DFT results

- am-InGaZnO4, O atom (bonded to 3 Ga; 3.64 Å from the defect) at interstitial H (charge -1; as a hydroxyl; nearest metals Ga at 2.3 Å, In at 2.8 Å, In at 2.9 Å, In at 3.2 Å and In at 3.3 Å): DFT-r2SCAN (remark: not checked against measurements; a learned potential made the glass; it may ionize in a larger cell; metals trap two of the electrons, and in HSE06 such forms are almost never as stable as charge +1; without the cell's charged background, about 0.2 eV higher per unit of positive charge; with the core hole its sign may differ) O 1s binding energy shift in the initial-state approximation, relative to the O mean in the pristine film 0.42 eV, O 1s binding energy shift without final-state effects, relative to the same atom in the absence of the defect -0.03 eV